PET-OMAD-S (machine-learned potential) run on ordered Ge0.5Si0.5Sb (R3m) (remark: doubtful: it includes the strain energy of another functional's geometry) finished: E_form = 0.26 eV atom⁻¹
LDA+SOC run on ordered Mo0.25W0.75S2, 2D sheet finished: calculated band gap = 1.64 eV
DFT (PBEsol) run on In2AlGaN3As (Amm2) finished: calculated band gap = 0.00 eV
DFT (PBEsol) run on 2H-copper scandium oxide (P6_3/mmc) finished: minimum optical phonon frequency ω_min at the Γ point (imaginary modes negative) = 51.83 cm⁻¹, direction-averaged optical dielectric constant = 6.048, long-wavelength refractive index n∞ averaged over polarisation directions = 2.459, refractive index difference ne − no = -0.163
DFT (PBEsol) run on ordered In0.5Ga0.5TeH (Pmm2) finished: E_form = 0.13 eV atom⁻¹
PET-OMat-S (machine-learned potential) run on HfNbTi2O8 (Cmm2) finished: V/N = 11.6 Å^3/atom
PET-OMat-S (machine-learned potential) run on CsBaI3 (Pm-3m) (remark: without LO-TO splitting) finished: highest phonon wavenumber at q = 0 (without LO–TO splitting) = 112 cm⁻¹
DFT (PBE) run on MoWO5 (I4mm), at 20 GPa finished: average DOS within approximately ±0.2 eV of the Fermi level = 0.469 states/eV per atom
r2SCAN meta-GGA run on YBaCuFeO5 (P4mm) finished: average DOS within approximately ±0.2 eV of the Fermi level = 0.118 states/eV per atom, spin polarisation in the vicinity of the Fermi level = 19.78 %, largest on-site spin moment = 3.870 μ_B
SevenNet-l3i5 (machine-learned potential) run on LaCo2C2 (I4/mmm) finished: shear modulus (VRH average) = 46.61 GPa, Hill-averaged Young's modulus = 125.3 GPa, elastic stiffness constant C11 = 278.7 GPa, elastic stiffness constant C12 = 83.85 GPa, elastic stiffness constant C13 = 71.95 GPa, elastic stiffness constant C33 = 206.7 GPa
r2SCAN meta-GGA run on SrSc2TiO6 (R32) finished: V/N = 12.6 Å^3/atom
SevenNet-l3i5 (machine-learned potential) run on Al3As2Sb (Cm) finished: V/N = 26.1 Å^3/atom
DFT (PBEsol) run on YVO3 (Pm-3m) finished: average DOS within approximately ±0.2 eV of the Fermi level = 0.521 states/eV per atom, spin polarisation in the vicinity of the Fermi level = 16.52 %, shear modulus (VRH average) = 67.37 GPa, Hill-averaged Young's modulus = 183.4 GPa, elastic stiffness constant C11 = 372.6 GPa, elastic stiffness constant C12 = 144.7 GPa
MACE-MPA-0 (machine-learned potential) run on NaGe5 (P-42_1m), +1% uniaxial strain along [110] finished: V/N = 21.9 Å^3/atom
DFT (PBEsol) run on lanthanum yttriate (P-3m1), -1.5% biaxial strain in the (0001) plane finished: V/N = 14.4 Å^3/atom
rigid-ion Morse (force field) run on TiSi2O6 (C222), +1% biaxial strain in the (001) plane finished: strain-induced change in total energy = 1.132 meV atom⁻¹, average of the two in-plane principal stresses (tension taken as positive) = 1.167 GPa